When the initial uptake of (2,4-dimethylpentadienyl)(ethylcyclopentadienyl)ruthenium after the inhibitor butylphosphonic acid (100 Pa; a layer with a one-molecule gap in each cell wherever it stays) on bare Ru(0001) versus amorphous SiO2 with 4.1 OH per nm² (precursor at 10 Pa) is calculated with transition-state theory on r2SCAN+rVV10 (no better than guessing on published processes) (remark: this method missed its lab check on sticking probabilities; first steps on ideal surfaces, not a film's selectivity; one patch of a glass that a learned potential made; the slab has a lower form; this approach missed its lab check on selectivity; uptake on Ru(0001) is rough; uptake on SiO2 is rough), the log10(R_Ru(0001)/R_SiO2) for uptake at 150 °C is -28.3 and the log10(R_Ru(0001)/R_SiO2) for uptake at 250 °C is -22.6.

When a free-standing (-101) film of 8 cation layers cut from monoclinic (P21/c) ZrO2 (with 3 NH3 taken up on each face per 35 Å² cell) is calculated with r2SCAN+rVV10 (remark: not checked against measurements; some molecules are loosely bound and turn easily; sensitive to the arrangement of H), the mean d(cation–OH) for OH bonded to 1 cation on the face with lower E_vac is 2.15 Å and the average partial charge (Bader) on OH attached to 1 cation on the face where the vacuum level is lower is -0.73 e.

We ran r2SCAN on a free-standing [2-1-10] NW (diameter 0.48 nm) of hexagonal NbSi2 [P6_222] (6 atoms per repeat, as Nb2Si4) (remark: partly reconstructed from the ideal cut) and found that its N(EF) (with broadening, EF within the gap) is 0.0229 states/(eV atom).

When one triplet O2 molecule in SiOCN (amorphous, 11 at% H, model formula Si40O40N18C10H14) is calculated with transition-state theory on r2SCAN+rVV10 (remark: not checked against measurements; the glass is a bond-switching model; the search can miss sites where the gas takes an electron or reacts; uncertain by an order of magnitude or more; a real film may be far more permeable; in some cells the barrier is only a lower bound for its path), the median log10 gas permeability over 5 cells (mol·m⁻¹·s⁻¹·Pa⁻¹, dilute limit, 25 °C) is -23.5, the median log10 gas permeability over 5 cells (mol·m⁻¹·s⁻¹·Pa⁻¹, dilute limit, 200 °C) is -20.3 and the median log10 gas permeability over 5 cells (mol·m⁻¹·s⁻¹·Pa⁻¹, dilute limit, 400 °C) is -18.6.

We ran PBEsol on Pca2₁ ZrO2 with 3.12% Sr on cation sites, compensated by vacancies on 1.56% of O sites ((111) film at +1% biaxial strain, one quasi-random Zr31SrO63 cell) (remark: not checked against measurements) and found that its εr^S (static, mean) is 27.6, its through-thickness static dielectric constant at fixed strain is 27.3, its ε∞ (mean) is 5.44, its static relative permittivity εr along the long axis a at constant strain is 23.5, its ε22^S (static) is 29.6 and its ε33^S (static, polar axis c) is 29.8.

We ran ωB97M-V//ωB97X-D3(BJ) on the gas-phase dissociation SiCpMe3⁺ → SiCpMe2 + CH3⁺ (remark: not checked against measurements) and found that its energy change on dissociation at 0 K is 6.02 eV.

We ran LC-ωPBE-D3(BJ)/SMD//B3LYP-D4 on the aqueous cleavage of the Si-O bond of Si(OH)3-OB(OH)3⁻ (a cluster model of borosilicate glass) by HF with H3O⁺ (3 further explicit waters, etchant at 1 mol/L, its parts already together, associative path) (remark: this method missed its lab check; the change with temperature is unreliable) and found that its log10(k_Eyring/s⁻¹) per bond at 80 °C with 1 mol/L pre-associated etchant is 5.2.

When an O interstitial defect (O_i) in Si (charge 0) is calculated with r2SCAN (remark: such values missed their lab check; one k-point can split like atoms by about 0.3 eV; the frozen core may make Si's shifts 10 to 20% too large), the initial-state Si 2p core-level binding-energy shift relative to the perfect crystal, averaged over 2 atoms 1.6 Å from the defect center is 0.25 eV, the initial-state Si 2p core-level binding-energy shift relative to the perfect crystal, averaged over 2 atoms 3.0 Å from the defect center is -0.20 eV, the initial-state Si 2p core-level binding-energy shift relative to the perfect crystal, averaged over 2 atoms 3.1 Å from the defect center is -0.20 eV, the initial-state Si 2p core-level binding-energy shift relative to the perfect crystal, averaged over 2 atoms 3.2 Å from the defect center is -0.17 eV, the initial-state Si 2p core-level binding-energy shift relative to the perfect crystal, averaged over 6 atoms 3.9 Å from the defect center is 0.06 eV and the initial-state Si 2p BE shift vs. pristine bulk (one atom, 4.1 Å from defect center) is 0.06 eV.

We ran rev-vdW-DF2 on an ordered monolayer of the phosphonic acid C11H25O4P (R-PO(OH)2 → RPO3H* + H*, R = 11-hydroxyundecyl, H* on a surface anion) on clean α-Al2O3(0001) surface (5.11 molecules per nm², 1 per cell) (remark: this kind of calculation missed its lab check; such changes were mostly too negative; protons moved, so the layer isn't quite the equation's product; includes a rearrangement of the surface) and found that its surface-dipole contribution to the work function change on coating (vacuum-level step, no band bending) is -0.89 eV.

When a C vacancy near the interface of SiO2 on 4H-SiC(11-20) (6.8 Å into the 4H-SiC from interface 2, at a site bonded to 4 Si) is calculated with HSE06 (remark: one site in one model), the net spin moment of the cell at charge +1 is 1 μ_B, the shortest Si-Si distance across the vacancy in charge state +1 is 3.01 Å and the largest atomic Hirshfeld spin population, on Si, charge state +1 is 0.15 μ_B.

When an O atom (bonded to 3 In and 1 Ga; 3.29 Å from the defect) at interstitial H (charge -1; as a hydroxyl; nearest metals Ga at 2.3 Å, In at 2.6 Å, Ga at 2.7 Å, In at 3.0 Å and Ga at 3.5 Å) in amorphous In-Ga oxide (In:Ga = 2:1) is calculated with r2SCAN (remark: not checked against measurements; a learned potential made the glass; it may ionize in a larger cell; metals trap two of the electrons, and in HSE06 such forms are almost never as stable as charge +1; includes a lasting rearrangement of the glass; without the cell's charged background, about 0.2 eV higher per unit of positive charge; with the core hole its sign may differ), the initial-state contribution to the O 1s binding energy shift from the average over O atoms in the defect-free film is 0.33 eV and the O 1s binding energy shift without final-state effects, relative to the same atom in the absence of the defect is -0.01 eV.

When an O vacancy in amorphous InGaZnO4 of low density (5.53 g/cm³) (168-atom sample no. 5) is calculated with r2SCAN (remark: a learned potential made the glass; not checked against measurements), the average relative energy across all O sites, each only locally relaxed, with the most stable configuration found as zero, charge +2 is 1.51 eV and the spread (standard deviation) of the site energies over all O sites in charge state +2, each locally relaxed is 0.77 eV.

We ran transition-state theory on r2SCAN+rVV10 on the reaction MoOF4 → MoOF3* + F* at a full inhibitor layer of acetic acid (bound by AcOH + OH* → C2H3O2* + H2O; 3.4 per nm²), less one molecule per cell, on a-SiO2 (4.1 OH/nm²) (1.45 nm² cell, gas at 10 Pa) (remark: not checked against measurements; one patch of a glass that a learned potential made; the slab has a lower form; with estimated vibrations) and found that its log10 of the attempt frequency for reaction from the adsorbed state in s⁻¹ at 400 °C is 13.2 and its decadic logarithm of the rate coefficient in s⁻¹ for reaction out of the adsorbed state at 400 °C is 1.8.

We ran optB88-vdW//r2SCAN+rVV10 on the reaction Mo(PhEt)2 → Mo(PhEt)* + PhEt* (Mo(PhEt)2 = bis(ethylbenzene)molybdenum) at a full inhibitor layer of pyridine (bound by pyridine → C5H4N* + ½ H2; 4.5 per nm²) on clean (100)-oriented TiN surface (1.78 nm² cell) (remark: not checked against measurements; from a constrained structure, not a true saddle; its electronic state is in doubt) and found that its activation barrier from the adsorbed state is 8.63 eV.

We ran rev-vdW-DF2 on a 5-layer stack of BN in Ab Ca Ab Ca Ac stacking (sites lettered from the bottom, anions in capitals) (remark: not checked against measurements) and found that its out-of-plane distance between the interfacial atomic planes of layers 1 and 2 from the bottom is 3.269 Å, its out-of-plane distance between the interfacial atomic planes of layers 2 and 3 from the bottom is 3.258 Å, its out-of-plane distance between the interfacial atomic planes of layers 3 and 4 from the bottom is 3.258 Å and its out-of-plane distance between the interfacial atomic planes of layers 4 and 5 from the bottom is 3.285 Å.

We ran rev-vdW-DF2 on RuO2 adsorbed on Ru(0001) and found that its shortest Ru-Ru bond length at the adsorbate/surface interface is 2.30 Å, its shortest adsorbate-to-substrate O–Ru bond distance is 2.03 Å and its intra-adsorbate Ru–O bond length is 2.01 Å.

When an In atom (with a share of the trapped electrons; neighbours O at 2.11, 2.14, 2.18, 2.22 and 2.43 Å; nearest metal In at 2.79 Å; 3.56 Å from the defect) at an O vacancy holding one H (charge -1; as H on metal; the missing O was bonded to 1 In, 1 Ga and 1 Zn; nearest metals Ga at 1.9 Å, Zn at 1.9 Å, In at 2.2 Å, In at 3.5 Å and Ga at 3.5 Å) in amorphous InGaZnO_x (In/Ga/Zn molar ratio 2/1/2) is calculated with r2SCAN (remark: a learned potential made the glass; it may ionize in a larger cell; metals trap two of the electrons, and in HSE06 such forms are almost never as stable as charge +1), the number of s electrons gained within the atom's sphere on introducing the defect is 0.05.

We ran ωB97X-D3(BJ) on gaseous Te(vinyl)⁻ (singlet, anion of: vinyltellurium) and found that its Hirshfeld charge of the tellurium atom is -0.65 e and its Hirshfeld charge of the vinyl ligand is -0.35 e.

When TiO2 (structure type: anatase) ((001) film at -2% biaxial strain, space group I41/amd) is calculated with LDA (remark: not checked against measurements), the strain energy with respect to the stress-free structure is 24.1 meV per formula unit and the average in-plane stress σ_avg (> 0 for tension) is -5.7 GPa.

When an ordered monolayer of the phosphonic acid C8H19O3P (R-PO(OH)2 → RPO3H* + ½ H2, R = octyl) on bare Co(0001) surface (3.81 molecules per nm², 1 per cell) is calculated with rev-vdW-DF2 (remark: this kind of calculation missed its lab check; such changes were mostly too negative), the work function shift ΔΦ on coating is -1.47 eV.

We ran HSE06 + Boltzmann transport with a constant relaxation time on tetragonal Ga2Hf [I4_1/amd] (r2SCAN structure) (remark: the same calculation in r2SCAN missed its lab check on Hall coefficients for a constant mean free path; a component's sign depends on the scattering that is assumed) and found that its ordinary Hall coefficient R0 at 295 K in a weak field parallel to a (negative for electron-like carriers) is 1.13 ×10⁻¹⁰ m³/C, its low-field ordinary RH (295 K, H ∥ c) is -1.74 ×10⁻¹⁰ m³/C and its orientationally averaged weak-field ordinary Hall coefficient at 295 K is 0.176 ×10⁻¹⁰ m³/C.

When a surface Mo atom (bonded to 10 Mo, and to C of the adsorbate; level with the adsorbate-free surface's top heavy atom) beside intact adsorbed Ta(NMe2)5 on clean Mo(110) surface (coverage 0.89 per nm²) is calculated with r2SCAN on r2SCAN+rVV10 geometries (remark: partly dissociated, with a bond stretched by over 18%; at best metastable, as a reacted form is lower), the net Bader charge of the molybdenum atom in the ground state is 0.05 e and the Bader charge of Mo with the core hole (hole charge included) is -0.38 e.

We ran r2SCAN on an O atom (bonded to 1 In, 1 Ga and 2 Zn at 1.84 to 2.24 Å) in amorphous In-Ga-Zn oxide (In:Ga:Zn = 1:1:4) (defect-free, quenched sample 1) (remark: such values missed their lab check; a learned potential made the glass) and found that its NQCC C_Q for ¹⁷O is -1.83 MHz and its EFG tensor asymmetry is 0.57.

We ran PBEsol on wz-Al0.75Sc0.25N with a cation-site Ga concentration of 16.7% ((0001) film at +3% biaxial strain, one quasi-random Al28Sc12Ga8N48 cell, single domain) (remark: the same calculation in r2SCAN+rVV10 missed its lab check) and found that its piezoelectric charge constant d33,f of a clamped film, perpendicular to the film plane is 18.17 pm/V.

We ran r2SCAN+rVV10 on the reaction Hf-O + HF → Hf-F + H-O of one molecule with one Hf-O bond in amorphous phase of Hf2Si2O5N2 (at one 2.04 Å bond picked for a low transition state, with the attacked Hf bonded to 2 N and 3 O, and the leaving O to 3 Hf at angles of 100° and 143° to the bond, in the product) (remark: a learned potential made the glass; the attacked bond doesn't fully break) and found that its Bader charge on the attacked Hf atom is 2.61 e, its Bader charge of the leaving oxygen is -1.34 e, its Bader charge on the F atom of the molecule is -0.75 e and its Bader charge on the transferred H atom is 0.67 e.

We ran r2SCAN on an In atom (bonded to 5 O; to 6 O without the defect; 2.63 Å from the defect) at an O vacancy (charge 0; the missing O was bonded to 3 In and 1 Ga; nearest metals In at 1.7 Å, Ga at 1.7 Å, In at 2.6 Å, In at 2.8 Å and In at 3.5 Å) in amorphous InGaZnO_x (In/Ga/Zn molar ratio 3/1/1) (remark: such values missed their lab check, which had only other elements; a learned potential made the glass) and found that its ¹¹⁵In quadrupole coupling C_Q (eQV_zz/h) is -278 MHz and its EFG tensor asymmetry is 0.31.

We ran transition-state theory on optB88-vdW//r2SCAN+rVV10 on bis(cyclopentadienyl)cobalt adsorbed on a full inhibitor layer of butanethiol (bound by BuSH → C4H9S* + ½ H2; 6.1 per nm²), less one molecule per cell, on clean Cu(111) surface (1.48 nm² cell) (remark: not checked against measurements; with estimated vibrations) and found that its Arrhenius activation energy Ea,des for desorption of the intact molecule, T = 250 °C is 0.58 eV, its log10 of the molecular desorption rate constant in s⁻¹ at 150 °C is 9.5, its log10 of the molecular desorption rate constant in s⁻¹ at 250 °C is 10.8 and its log10 of the molecular desorption rate constant in s⁻¹ at 350 °C is 11.7.

We ran B2GP-PLYP-D3(BJ)//ωB97X-D3(BJ) on gas-phase negative ion formation via e⁻ + HONO → N(OH)⁻ + O (parent molecule: nitrous acid) (remark: not checked against measurements) and found that its thermodynamic threshold (T = 0 K) is 5.54 eV.

We ran r2SCAN on HSE06 geometries on a Ga-on-In substitution adjacent to a vacant In site (Ga_In–Va_In) in bixbyite In2O3 (charge 0, spin 1/2, on the In site with 6 O at a mean 2.19 Å and the In site with 6 O at a mean 2.19 Å, about C1 symmetry, nucleus: Ga with 5 O at 1.88 to 2.12 Å, part of the defect, 3.3 Å from the atom with the most spin) (remark: the isotropic part lacks core polarization; in a test radical the isotropic part was over 25% off the all-electron value) and found that its A_iso(⁶⁹Ga) is -2.45 MHz and its axial hyperfine coupling constant b of ⁶⁹Ga (with A∥ = a + 2b) is 0.26 MHz.

When the coincidence interface of Pnma NiSi(010) with two sheets of graphene (matched at 4:21 surface cells, rotated by 12.6°, graphene strained by 2.4% and 1%) is calculated with r2SCAN+rVV10 (remark: not checked against measurements; an idealized interface; a lower structure may exist), the W_sep for cleavage within the NiSi, interfacial NiSi layer left on the interface is 3.27 J/m2.

When an added oxygen atom in amorphous Ta50Si20N30 (in one cell, at the most stable site, with nearby atoms Ta 1.98, Ta 2.08, Ta 2.18, Ta 2.33 Å away) is calculated with r2SCAN (remark: a learned potential made the glass), the ω_min of the three O vibrational modes in the frozen-host approximation is 284 cm^-1, the intermediate of the three vibrational eigenfrequencies of the O atom in a static host is 394 cm^-1 and the highest of the three O vibrational frequencies with host atoms fixed is 637 cm^-1.

We ran RPBE//rev-vdW-DF2 on the reaction RhCl(CO)* → RhCl* + CO* on Al/Rh-terminated RhAl(110) and found that its energy barrier for the surface reaction from the adsorbed initial state is 0.93 eV.